Computed values

Ba2LaSbO6 [R-3] was studied in DFT (r2SCAN), where its zz component of the Ba electric-field-gradient tensor in its principal axis system equals 3.86 ×10²¹ V/m², its electric field gradient asymmetry η at the barium nucleus equals 0.00, its Ba quadrupolar coupling magnitude equals 22.0 MHz, its highest pure quadrupole resonance frequency of barium equals 11.0 MHz, its zz component of the La electric-field-gradient tensor in its principal axis system equals 3.75 ×10²¹ V/m² and its electric field gradient asymmetry η at the lanthanum nucleus equals 0.00. NiPd4Al [Cmmm] was studied in DFT (r2SCAN), where its zz component of the Ni electric-field-gradient tensor in its principal axis system equals -3.14 ×10²¹ V/m², its electric field gradient asymmetry η at the nickel nucleus equals 0.85, its Ni quadrupolar coupling magnitude equals 12.3 MHz, its highest pure quadrupole resonance frequency of nickel equals 6.85 MHz, its zz component of the Al electric-field-gradient tensor in its principal axis system equals -0.55 ×10²¹ V/m² and its electric field gradient asymmetry η at the aluminum nucleus equals 0.42. Within r2SCAN+rVV10, Ba3In2Se6 [C2/c] is found to have a zz component of the In electric-field-gradient tensor in its principal axis system of 11.6 ×10²¹ V/m², an electric field gradient asymmetry η at the indium nucleus of 0.63, an In quadrupolar coupling magnitude of 217 MHz and a highest pure quadrupole resonance frequency of indium of 34.9 MHz. Within r2SCAN+U, LaAg2CuF8 [P-1] is found to have a zz component of the Cu electric-field-gradient tensor in its principal axis system of -14.8 ×10²¹ V/m², an electric field gradient asymmetry η at the copper nucleus of 0.07, a Cu quadrupolar coupling magnitude of 78.9 MHz and a highest pure quadrupole resonance frequency of copper of 39.5 MHz. Ba3Rh4Zn4 [I-43m] was studied in DFT (r2SCAN), where its zz component of the Zn electric-field-gradient tensor in its principal axis system equals -8.62 ×10²¹ V/m², its electric field gradient asymmetry η at the zinc nucleus equals 0.00, its Zn quadrupolar coupling magnitude equals 25.4 MHz and its highest pure quadrupole resonance frequency of zinc equals 7.63 MHz. Within r2SCAN+rVV10, Ba4Pt2Cl [R-3m] is found to have a zz component of the Cl electric-field-gradient tensor in its principal axis system of -0.72 ×10²¹ V/m², an electric field gradient asymmetry η at the chlorine nucleus of 0.00, a Cl quadrupolar coupling magnitude of 1.43 MHz and a highest pure quadrupole resonance frequency of chlorine of 0.714 MHz. Within r2SCAN+rVV10, Pb2ZnO2Br2 [C2/m] is found to have a zz component of the Pb electric-field-gradient tensor in its principal axis system of -23.2 ×10²¹ V/m², an electric field gradient asymmetry η at the lead nucleus of 0.79, a zz component of the Zn electric-field-gradient tensor in its principal axis system of -16.0 ×10²¹ V/m², an electric field gradient asymmetry η at the zinc nucleus of 0.07, a Zn quadrupolar coupling magnitude of 47.3 MHz and a highest pure quadrupole resonance frequency of zinc of 14.2 MHz. Gd2NF3 [Ibam] was studied in DFT (r2SCAN), where its zz component of the Gd electric-field-gradient tensor in its principal axis system equals -19.2 ×10²¹ V/m², its electric field gradient asymmetry η at the gadolinium nucleus equals 0.16, its Gd quadrupolar coupling magnitude equals 590 MHz, its highest pure quadrupole resonance frequency of gadolinium equals 296 MHz, its zz component of the N electric-field-gradient tensor in its principal axis system equals -1.57 ×10²¹ V/m² and its electric field gradient asymmetry η at the nitrogen nucleus equals 0.78. LaHfF7 [P21] was studied in DFT (r2SCAN), where its zz component of the La electric-field-gradient tensor in its principal axis system equals -7.12 ×10²¹ V/m², its electric field gradient asymmetry η at the lanthanum nucleus equals 0.94, its La quadrupolar coupling magnitude equals 35.5 MHz, its highest pure quadrupole resonance frequency of lanthanum equals 6.87 MHz, its zz component of the Hf electric-field-gradient tensor in its principal axis system equals 3.28 ×10²¹ V/m² and its electric field gradient asymmetry η at the hafnium nucleus equals 0.71. FeIrO4 [P2/c] was studied in r2SCAN+U, where its zz component of the Fe electric-field-gradient tensor in its principal axis system equals -1.52 ×10²¹ V/m² and its electric field gradient asymmetry η at the iron nucleus equals 0.79. Within DFT (r2SCAN), Sc4Ir3Al16 [P4/mmm] is found to have a zz component of the Sc electric-field-gradient tensor in its principal axis system of 1.24 ×10²¹ V/m², an electric field gradient asymmetry η at the scandium nucleus of 0.89, a Sc quadrupolar coupling magnitude of 6.59 MHz and a highest pure quadrupole resonance frequency of scandium of 1.29 MHz. BaYAuTe3 [Cmcm] was studied in r2SCAN+rVV10, where its zz component of the Ba electric-field-gradient tensor in its principal axis system equals -1.84 ×10²¹ V/m², its electric field gradient asymmetry η at the barium nucleus equals 0.21, its Ba quadrupolar coupling magnitude equals 10.5 MHz, its highest pure quadrupole resonance frequency of barium equals 5.29 MHz, its zz component of the Y electric-field-gradient tensor in its principal axis system equals -2.18 ×10²¹ V/m² and its electric field gradient asymmetry η at the yttrium nucleus equals 0.99. Within DFT (r2SCAN), Y5SbS4 [Immm] is found to have a zz component of the Sb electric-field-gradient tensor in its principal axis system of -3.94 ×10²¹ V/m², an electric field gradient asymmetry η at the antimony nucleus of 0.50, a Sb quadrupolar coupling magnitude of 51.7 MHz and a highest pure quadrupole resonance frequency of antimony of 14.9 MHz. Within DFT (r2SCAN), Ag2Zn(CO3)2 [C2/m] is found to have a zz component of the Ag electric-field-gradient tensor in its principal axis system of 5.67 ×10²¹ V/m², an electric field gradient asymmetry η at the silver nucleus of 0.05, a zz component of the Zn electric-field-gradient tensor in its principal axis system of 3.46 ×10²¹ V/m², an electric field gradient asymmetry η at the zinc nucleus of 0.03, a Zn quadrupolar coupling magnitude of 10.2 MHz and a highest pure quadrupole resonance frequency of zinc of 3.06 MHz. ZrRh2Zn [P4/mmm] was studied in DFT (r2SCAN), where its zz component of the Zr electric-field-gradient tensor in its principal axis system equals 2.64 ×10²¹ V/m², its electric field gradient asymmetry η at the zirconium nucleus equals 0.00, its Zr quadrupolar coupling magnitude equals 11.2 MHz, its highest pure quadrupole resonance frequency of zirconium equals 3.37 MHz, its zz component of the Rh electric-field-gradient tensor in its principal axis system equals -7.22 ×10²¹ V/m² and its electric field gradient asymmetry η at the rhodium nucleus equals 0.00. Within DFT (r2SCAN), Sr4AgSn8 [Pmm2] is found to have a zz component of the Ag electric-field-gradient tensor in its principal axis system of -3.68 ×10²¹ V/m² and an electric field gradient asymmetry η at the silver nucleus of 0.18. NbNi4Al3 [R-3m] was studied in DFT (r2SCAN), where its zz component of the Nb electric-field-gradient tensor in its principal axis system equals -4.45 ×10²¹ V/m², its electric field gradient asymmetry η at the niobium nucleus equals 0.00, its Nb quadrupolar coupling magnitude equals 34.4 MHz and its highest pure quadrupole resonance frequency of niobium equals 5.74 MHz. Within DFT (r2SCAN), Hf2Pd9Al [P4/mmm] is found to have a zz component of the Hf electric-field-gradient tensor in its principal axis system of 0.31 ×10²¹ V/m², an electric field gradient asymmetry η at the hafnium nucleus of 0.00, a Hf quadrupolar coupling magnitude of 25.4 MHz, a highest pure quadrupole resonance frequency of hafnium of 5.43 MHz and a zz component of the Al electric-field-gradient tensor in its principal axis system of -0.03 ×10²¹ V/m². YAu2Zn4 [Cmmm] was studied in DFT (r2SCAN), where its zz component of the Y electric-field-gradient tensor in its principal axis system equals 6.78 ×10²¹ V/m² and its electric field gradient asymmetry η at the yttrium nucleus equals 0.08. Within DFT (r2SCAN), Ti2PdPt [P4/mmm] is found to have a zz component of the Ti electric-field-gradient tensor in its principal axis system of -0.69 ×10²¹ V/m², an electric field gradient asymmetry η at the titanium nucleus of 0.36, a Ti quadrupolar coupling magnitude of 4.11 MHz, a highest pure quadrupole resonance frequency of titanium of 0.870 MHz, a zz component of the Pd electric-field-gradient tensor in its principal axis system of -0.63 ×10²¹ V/m² and an electric field gradient asymmetry η at the palladium nucleus of 0.00. Within DFT (r2SCAN), La8Mg2In [C2/m] is found to have a zz component of the Mg electric-field-gradient tensor in its principal axis system of 0.28 ×10²¹ V/m², an electric field gradient asymmetry η at the magnesium nucleus of 0.17, a Mg quadrupolar coupling magnitude of 1.35 MHz, a highest pure quadrupole resonance frequency of magnesium of 0.404 MHz, a zz component of the In electric-field-gradient tensor in its principal axis system of -2.54 ×10²¹ V/m² and an electric field gradient asymmetry η at the indium nucleus of 0.89. PtSnTe4 [P2/m] was studied in r2SCAN+rVV10, where its zz component of the Sn electric-field-gradient tensor in its principal axis system equals -5.98 ×10²¹ V/m² and its electric field gradient asymmetry η at the tin nucleus equals 0.64. Rb5CoO2Se [P4/mmm] was studied in r2SCAN+rVV10, where its zz component of the Co electric-field-gradient tensor in its principal axis system equals 3.88 ×10²¹ V/m², its electric field gradient asymmetry η at the cobalt nucleus equals 0.00, its Co quadrupolar coupling magnitude equals 39.4 MHz, its highest pure quadrupole resonance frequency of cobalt equals 8.44 MHz, its zz component of the O electric-field-gradient tensor in its principal axis system equals 0.83 ×10²¹ V/m² and its electric field gradient asymmetry η at the oxygen nucleus equals 0.00. Within r2SCAN+rVV10, Ag2ReCl7 [C2/c] is found to have a zz component of the Ag electric-field-gradient tensor in its principal axis system of -8.08 ×10²¹ V/m², an electric field gradient asymmetry η at the silver nucleus of 0.60, a zz component of the Re electric-field-gradient tensor in its principal axis system of 4.80 ×10²¹ V/m², an electric field gradient asymmetry η at the rhenium nucleus of 0.94, a Re quadrupolar coupling magnitude of 225 MHz and a highest pure quadrupole resonance frequency of rhenium of 60.1 MHz.